Calculated properties

wurtzite AlN (space group P63mc), Mg on Al's site next to Ti on Al's site, charge +1, spin 1/2, about Cs symmetry, nucleus: Al with 4 N at 1.87 to 1.91 Å, 1.91 Å from the atom with the most spin; PBEsol on HSE06 geometries; quadrupole coupling eQVzz/h of ²⁷Al: 4.34 MHz; net spin on the atom (in its Voronoi cell): 0.002 electrons